Calculated properties

According to HSE06, a strontium substitutional on aluminum (Sr_Al) in MgAl2O4 spinel [No. 227] has a nearest-neighbour distance d_NN of Sr (neighbour: O), charge +1 of 2.23 angstrom, a displacement of Sr from the lattice site in charge state +1 of 0.00 angstrom, a nearest-neighbour distance d_NN of Sr (neighbour: O), charge 0 of 2.25 angstrom, a displacement of Sr from the lattice site in charge state 0 of 0.08 angstrom, a nearest-neighbour distance d_NN of Sr (neighbour: O), charge -1 of 2.29 angstrom and a displacement of Sr from the lattice site in charge state -1 of 0.01 angstrom.
According to DD-RSH-CAM, a strontium substitutional on lanthanum (Sr_La) in rhombohedral LaAlO3 has a nearest-neighbour distance d_NN of Sr (neighbour: O), charge +1 of 2.61 angstrom, a displacement of Sr from the lattice site in charge state +1 of 0.07 angstrom, a nearest-neighbour distance d_NN of Sr (neighbour: O), charge -1 of 2.57 angstrom and a displacement of Sr from the lattice site in charge state -1 of 0.00 angstrom.
At the r2SCAN level, a strontium substitutional on scandium (Sr_Sc) in cubic Sc2O3 (on the 8a site with 6 O neighbours at a mean 2.12 Å) shows a nearest-neighbour distance d_NN of Sr (neighbour: O), charge 0 of 2.37 angstrom and a displacement of Sr from the lattice site in charge state 0 of 0.04 angstrom.